First-principles data

At the PET-OMAD-S (machine-learned potential) level, Lu3ZrN4 (space group Pm-3m) shows an E_f of -1.75 eV per atom. At the PET-OMAD-S (machine-learned potential) level, tetragonal ZrNbCN (space group No. 123) (P4/mmm-ordered, unlike-pair fraction 33%) shows an E_f of -1.21 eV per atom. According to DFT (PBE), rhombohedral SrGeS3 (space group No. 155) has an E_f of -0.75 eV per atom. According to DFT (PBEsol), cubic Ba2TiSnO6 (space group No. 225) has an E_f of -2.81 eV per atom. According to DFT (PBEsol), VCuI2H (space group P2/m) has an E_f of 0.04 eV per atom. According to DFT (PBEsol), orthorhombic PbSi3C2Ge2 (space group No. 35) (remark: doubtful: it includes the strain energy of another functional's geometry) has an E_f of 0.43 eV per atom. At the WC level, zinc-blende GaSb (space group F-43m) shows an E_f of -0.12 eV per atom. In experiments on GaSb (F-43m), the formation enthalpy is -41.8 kJ/mol (298 K). According to RPBE, ZrWMo2N4 (space group P-3m1) (remark: doubtful: it includes the strain energy of another functional's geometry) has an E_f of -0.38 eV per atom. According to r2SCAN meta-GGA, tetragonal W6RhPt (space group No. 123) has an E_f of 0.11 eV per atom. According to DFT (PBE), tetragonal BaHf3O6 (space group No. 123) (remark: doubtful: it includes the strain energy of another functional's geometry) has an E_f of -2.75 eV per atom. According to DFT (PBE), orthorhombic Nd2Ni5Pb (space group No. 63) has an E_f of -0.18 eV per atom. According to rVV10, rhombohedral TaWCN (space group No. 160) (remark: doubtful: it includes the strain energy of another functional's geometry) has an E_f of -0.28 eV per atom. At the DFT (PBEsol) level, Cd2Bi (space group P6/mmm) (remark: doubtful: it includes the strain energy of another functional's geometry) shows an E_f of 0.15 eV per atom. At the DFT (PBE) level, tetragonal Mn4Sn2P (space group No. 140) shows an E_f of -0.09 eV per atom. At the DFT (PBE) level, tetragonal Ti4O5 (space group No. 87) shows an E_f of -2.68 eV per atom. At the DFT (PBE) level, monoclinic TiPtNi2Si4 (space group No. 6) (remark: doubtful: it includes the strain energy of another functional's geometry) shows an E_f of -0.42 eV per atom.